First-principles data

Formula	Space group	System	Theory	Remark	E_surf [J m⁻²]	experiment
Hf2CoNi6	C2/m, #12	(001) slab, 11.9 Å thick film	PET-OMat-S (machine-learned potential)	-	2.18	-
Sn	Pa-3, #205	(110) slab, 6.4 Å thick film	DFT-HSE06	doubtful: it includes the strain energy of another functional's geometry	0.25	Sn (phase not stated): mean surface energy 0.685 J/m² (at high temperature, zero creep)
Pb5Se2Te3	Immm	(100) surface, 8.9 Å film	DFT-HSE06	doubtful: the cells may differ in a second way, such as a distortion that only some of them made, so their differences needn't come from the stated change	0.23	-
Sc3Rh	Pnma, #62	(110) slab, 7.8 Å thick film	DFT-r2SCAN	-	1.43	-
MgFe2	P63/mmc	(10-10) surface, 8.3 Å film	HSE12	doubtful: it includes the strain energy of another functional's geometry	1.17	-
HfCo4Ge6	I-42m, #121	(001) slab, 12.8 Å thick film	DFT-r2SCAN	-	1.29	-
Cu2HgGeS2Se2	Fmm2	(110) surface, 11.2 Å film	PET-MAD-S 1.6+D3(BJ) (machine-learned potential)	-	0.75	-
PtAu4	I4/m, #87	(101) slab, 6.9 Å thick film	DFT-PBEsol	-	1.42	-
CsNa2Bi	P-3m1, #164	(0001) slab, 11.4 Å thick film	r2SCAN+SOC	doubtful: it includes the strain energy of another functional's geometry	0.05	-
AuSn4	I4_1/a, #88	(110) slab, 4.4 Å thick film	DFT-r2SCAN	-	0.38	-
CaPtGa2	Cmcm, #63	(010) slab, 10.1 Å thick film	WC	doubtful: it includes the strain energy of another functional's geometry	0.99	-
hexagonal FeGe	P6/mmm, #191	(10-11) slab, 10.6 Å thick film	DFT-PBEsol	-	2.16	-
MgAgZn2	I-4m2, #119	(100) slab, 6.1 Å thick film	PET-OMat-S (machine-learned potential)	doubtful: the cell's symmetry or starting geometry may have kept it from a lower structure	0.81	-
LiNbOsSn	F-43m, #216	(110) slab, 13.4 Å thick film	DFT (LDA)	doubtful: it includes the strain energy of another functional's geometry	2.26	-
MgBeSn2As4	I-4, #82	(100) slab, 14.4 Å thick film	r2SCAN+D3(BJ)	-	0.98	-
RaO	P6_3/mmc, #194	(11-20) slab, 11.6 Å thick film	r2SCAN+SOC	doubtful: it includes the strain energy of another functional's geometry	0.54	-
Ge6SiC	Cm, #8	(010) slab, 5.6 Å thick film	DFT-PBEsol	-	0.86	-
Ba2TaAs3	Cmcm, #63	(100) slab, 19.2 Å thick film	DFT-HSE06	doubtful: it includes the strain energy of another functional's geometry	0.56	-
YPt2Ge	Pnma, #62	(001) slab, 8.3 Å thick film	DFT-PBEsol	-	1.47	-
BaCoAuP	P4/nmm	(100) surface, 3.8 Å film	DFT-HSE06	doubtful: it includes the strain energy of another functional's geometry	0.91	-
RhPt2Sn4	R-3m, #166	(10-11) slab, 10.9 Å thick film	DFT-r2SCAN	-	0.90	-
Hf3O	P6_322, #182	(11-20) slab, 13.8 Å thick film	MACE-MPA-0 (machine-learned potential)	-	2.14	-
MgGa5	C2/m, #12	(110) slab, 11.0 Å thick film	DFT-r2SCAN	doubtful: it includes the strain energy of another functional's geometry	0.55	-
CaPdAgSi2	I-4m2, #119	(100) slab, 8.4 Å thick film	PET-OMAD-S (machine-learned potential)	-	1.13	-